{"formula": "cyclo[CH(SiCl3)CHCHCHCH] adsorbed on Ni/Si-terminated NiSi(010) (axes b < a < c)", "xc": "rev-vdW-DF2", "shortest bond from adsorbate C to surface Si [Å]": 1.92, "shortest bond from adsorbate C to surface Ni [Å]": 2.18, "longest Cl-Si bond length within the adsorbate [Å]": 2.06, "Si-C bond length within the adsorbate [Å]": 1.87, "longest C-C bond length within the adsorbate [Å]": 1.56}
{"formula": "ring-C6 adsorbed on Si-terminated NiSi2(111)", "case": "ring-C6: a ring of bare carbon atoms", "xc": "rev-vdW-DF2", "remark": "the surface itself rearranges", "shortest bond from adsorbate C to surface Si [Å]": 1.87, "shortest bond from adsorbate C to surface Ni [Å]": 2.20, "longest C-C bond length within the adsorbate [Å]": 1.49}
{"formula": "CH₂NH surface species on C54-TiSi₂(131) with Si and Ti in the outermost layer (axis lengths a < b < c)", "xc": "rev-vdW-DF2", "shortest bond from adsorbate C to surface Si [Å]": 1.95, "shortest bond from adsorbate N to surface Si [Å]": 1.84, "shortest bond from adsorbate N to surface Ti [Å]": 2.21, "longest C-H bond length within the adsorbate [Å]": 1.11, "C-N bond length within the adsorbate [Å]": 1.48, "N-H bond length within the adsorbate [Å]": 1.03}
{"formula": "cyclo[CH₂CH₂CH₂CH₂CHCH] on Si-terminated tetragonal MoSi₂(112)", "xc": "rev-vdW-DF2", "shortest bond from adsorbate C to surface Si [Å]": 1.91, "longest C-C bond length within the adsorbate [Å]": 1.54}